According to HSE06 on r2SCAN geometries, an In atom (bonded to 4 O; 3.47 Å from the defect) at interstitial H (charge +1; as a hydroxyl; nearest metals In at 2.4 Å, Zn at 2.5 Å, Zn at 2.6 Å, In at 2.6 Å and In at 2.6 Å) in amorphous In-Ga-Zn oxide (In:Ga:Zn = 3:1:1) (remark: such values missed their lab check, which had only other elements; a learned potential made the glass) has a ¹¹⁵In nuclear quadrupole coupling constant (C_Q) of -137 MHz.
At the HSE06 on r2SCAN geometries level, an In atom (with a share of the trapped electrons; neighbours O at 2.19, 2.24, 2.40 and 2.50 Å; nearest metal Zn at 2.62 Å; 1.8 Å from the defect) at an O vacancy with one H 2.8 Å away (charge -1; as H on metal; the missing O was bonded to 2 In and 1 Zn; the metals nearest to the vacant site are In at 1.8 Å, Zn at 1.9 Å, In at 2.5 Å, Zn at 2.7 Å and In at 3.6 Å) in amorphous In-Zn oxide (In:Zn = 5:1) (remark: such values missed their lab check, which had only other elements; a learned potential made the glass; it may ionize in a larger cell; metals trap two of the electrons, and in HSE06 such forms are almost never as stable as charge +1; the sign means little, as η is near 1) shows a ¹¹⁵In nuclear quadrupole coupling constant (C_Q) of 234 MHz and a η_Q of 0.87.
At the HSE06 on r2SCAN geometries level, an In atom (bonded to 5 O; to 6 O without the defect; 2.49 Å from the defect) at an O vacancy (charge +2; the missing O was bonded to 2 In and 1 Ga; nearest metals Ga at 2.1 Å, In at 2.5 Å, In at 2.7 Å, In at 3.1 Å and In at 3.2 Å) in a-InGaO (In:Ga = 3:1) (remark: such values missed their lab check, which had only other elements; a learned potential made the glass) shows a ¹¹⁵In nuclear quadrupole coupling constant (C_Q) of -293 MHz.
At the LAK on r2SCAN geometries level, an In atom (bonded to 5 O and 1 H; to 6 O without the defect; 2.25 Å from the defect) at an O vacancy holding one H (charge +1; as H on metal; the missing O was bonded to 1 In and 2 Ga; nearest metals Ga at 1.8 Å, In at 2.2 Å, Ga at 2.5 Å, Ga at 3.4 Å and Ga at 3.8 Å) in a-In–Ga–Zn–O with cation ratio In:Ga:Zn = 2:3:1 (remark: such values missed their lab check, which had only other elements; a learned potential made the glass) shows a ¹¹⁵In nuclear quadrupole coupling constant (C_Q) of 142 MHz.
According to LAK on r2SCAN geometries, an In atom (bonded to 6 O; 3.95 Å from the defect) at interstitial H (charge -1; as a hydroxyl; nearest metals Ga at 2.3 Å, In at 2.6 Å, In at 2.8 Å, In at 2.8 Å and Ga at 3.0 Å) in a-In–Ga–Zn–O with cation ratio In:Ga:Zn = 3:1:2 (remark: such values missed their lab check, which had only other elements; a learned potential made the glass; it may ionize in a larger cell; metals trap two of the electrons, and in HSE06 such forms are almost never as stable as charge +1) has a ¹¹⁵In nuclear quadrupole coupling constant (C_Q) of -88 MHz.
According to HSE06 on r2SCAN geometries, an In atom (bonded to 6 O; 3.78 Å from the defect) at interstitial H (charge -1; as a hydroxyl; nearest metals In at 2.6 Å, In at 2.8 Å, In at 2.8 Å, In at 2.8 Å and In at 3.2 Å) in a-InZnO (In:Zn = 2:1) (remark: such values missed their lab check, which had only other elements; a learned potential made the glass; it may ionize in a larger cell; metals trap two of the electrons, and in HSE06 such forms are almost never as stable as charge +1; includes a lasting rearrangement of the glass) has a ¹¹⁵In nuclear quadrupole coupling constant (C_Q) of 160 MHz.
According to r2SCAN meta-GGA, an In atom (bonded to 6 O; to 5 O without the defect; 3.33 Å from the defect) at an O vacancy with one H 3.1 Å away (charge -1; as H on metal; the missing O was bonded to 1 Ga and 2 Zn; the metals nearest to the vacant site are Zn at 1.6 Å, Ga at 1.6 Å, Zn at 2.2 Å, Zn at 2.6 Å and In at 3.3 Å) in amorphous In-Ga-Zn oxide (In:Ga:Zn = 2:1:1) (remark: such values missed their lab check, which had only other elements; a learned potential made the glass; the structure isn't a minimum in HSE06; it may ionize in a larger cell; metals trap two of the electrons, and in HSE06 such forms are almost never as stable as charge +1; the sign means little, as η is near 1) has a ¹¹⁵In nuclear quadrupole coupling constant (C_Q) of -171 MHz and a η_Q of 0.94.
According to LAK on r2SCAN geometries, an In atom (bonded to 6 O; 2.76 Å from the defect) at interstitial H (charge -1; as a hydroxyl; nearest metals In at 2.6 Å, Zn at 2.6 Å, Zn at 2.6 Å, In at 2.7 Å and In at 2.8 Å) in a-In–Ga–Zn–O with cation ratio In:Ga:Zn = 2:1:2 (remark: such values missed their lab check, which had only other elements; a learned potential made the glass; it may ionize in a larger cell; metals trap two of the electrons, and in HSE06 such forms are almost never as stable as charge +1) has a ¹¹⁵In nuclear quadrupole coupling constant (C_Q) of 198 MHz.